Simulation summary

formula, case, theory, remark, thermochemical threshold energy at 0 K [eV]
gas-phase EI fragmentation AlClBr + e⁻ → [AlCl]⁺ + Br + 2e⁻, -, PBE0-D3(BJ)//ωB97X-D3(BJ), not checked against measurements, 11.61
NH2⁻ formation from MoCl2(NH2) by gas-phase DEA with loss of neutral MoCl2, -, ωB97M-V//ωB97X-D3(BJ), not checked against measurements, 2.96
the gas-phase dissociative electron attachment e⁻ + ZrF(OH)3 → Zr(OH)3 + F⁻, -, CCSD(T)//ωB97X-D3(BJ), not checked against measurements, 3.36
gas-phase dissociative ionization e⁻ + Ir(allyl)(CO)3 → Ir(allyl)(CO)2⁺ + CO + 2 e⁻, -, r2SCAN-D4//ωB97X-D3(BJ), not checked against measurements, 9.20
gas-phase dissociative ionization e⁻ + SiMe2(SiMe3) → SiMe(SiMe3)⁺ + CH3 + 2 e⁻, -, r2SCAN-D4//ωB97X-D3(BJ), not checked against measurements, 9.79
gas-phase dissociative electron attachment e⁻ + SnMe(CF3) → SnMe + CF3⁻, -, ωB97M-V//ωB97X-D3(BJ), not checked against measurements, 0.69
the gas-phase dissociative electron attachment e⁻ + GaMe(NH2)2 → Ga(NH2)2 + CH3⁻, -, r2SCAN-D4//ωB97X-D3(BJ), not checked against measurements, 3.21
gas-phase EI fragmentation CoCl(NH2) + e⁻ → [Co(NH2)]⁺ + Cl + 2e⁻, -, B2GP-PLYP-D3(BJ)//ωB97X-D3(BJ), not checked against measurements; an electronic state is unsure, 11.80
gas-phase dissociative electron attachment e⁻ + AcOMe → CH3C(O)OCH2 + H⁻, parent molecule: methyl acetate, B2GP-PLYP-D3(BJ)//ωB97X-D3(BJ), not checked against measurements; a structure keeps a stray imaginary mode, 3.60
gas-phase dissociative electron attachment e⁻ + InMe(PH3) → In(PH3)⁻ + CH3, -, PBE0-D3(BJ)//ωB97X-D3(BJ), not checked against measurements, 1.72
gas-phase electron-impact dissociative ionization CoH2Cl + e⁻ → CoH2⁺ (rearranged) + Cl + 2e⁻, -, r2SCAN-D4//ωB97X-D3(BJ), "not checked against measurements; a ground state's spin is unsure; a species has a lower, rearranged form", 10.39
the gas-phase dissociative electron attachment e⁻ + Mg(tBu)Cl → Mg(tBu) + Cl⁻, -, B2GP-PLYP-D3(BJ)//ωB97X-D3(BJ), not checked against measurements, 1.23
gas-phase dissociative electron attachment e⁻ + SbH2(iPr) → SbH(iPr) + H⁻, -, CCSD(T)//ωB97X-D3(BJ), not checked against measurements, 2.07
gas-phase dissociative ionization e⁻ + In(NEtMe)2 → In(NEtMe)⁺ + NEtMe + 2 e⁻, -, ωB97M-V//ωB97X-D3(BJ), not checked against measurements, 7.43
the gas-phase dissociative ionization e⁻ + InH(OH2) → InH + H2O⁺ + 2 e⁻, -, B2GP-PLYP-D3(BJ)//ωB97X-D3(BJ), not checked against measurements, 12.74
gas-phase DEA reaction WBr2 + e⁻ → WBr⁻ + Br, -, ωB97M-V//ωB97X-D3(BJ), "not checked against measurements; includes a large, rough spin-orbit shift; a ground state's spin is unsure", 2.11
gas-phase ion-pair formation e⁻ + SiHMe → SiH⁺ + CH3⁻ + e⁻, -, PBE0-D3(BJ)//ωB97X-D3(BJ), not checked against measurements, 11.20
gas-phase dissociative electron attachment e⁻ + BH2(OEt) → BH2⁻ + OEt, -, PBE0-D3(BJ)//ωB97X-D3(BJ), not checked against measurements; a ground state's spin is unsure; a structure keeps a stray imaginary mode, 5.37
gas-phase dissociative ionization e⁻ + SnMe(OMe)2 → Sn(OMe)2⁺ (rearranged) + CH3 + 2 e⁻, -, PBE0-D3(BJ)//ωB97X-D3(BJ), not checked against measurements, 9.07
gas-phase dissociative electron attachment e⁻ + InH2(NHMe) → InH2⁻ + NHMe, -, PBE0-D3(BJ)//ωB97X-D3(BJ), not checked against measurements, 1.50
gas-phase dissociative ionization e⁻ + Si(NMe2)2(OH) → Si(NMe2)(OH)⁺ + NMe2 + 2 e⁻, -, r2SCAN-D4//ωB97X-D3(BJ), not checked against measurements, 9.89
the gas-phase ion-pair formation e⁻ + MnBr → Mn⁺ + Br⁻ + e⁻, -, CCSD(T)//ωB97X-D3(BJ), not checked against measurements, 7.01
the gas-phase ion-pair formation e⁻ + GeCl3(NHtBu) → GeCl2(NHtBu)⁺ + Cl⁻ + e⁻, -, PBE0-D3(BJ)//ωB97X-D3(BJ), not checked against measurements, 7.57
gas-phase dissociative electron attachment e⁻ + GeHMe2 → GeMe2 + H⁻, -, ωB97M-V//ωB97X-D3(BJ), not checked against measurements; a structure keeps a stray imaginary mode, 1.46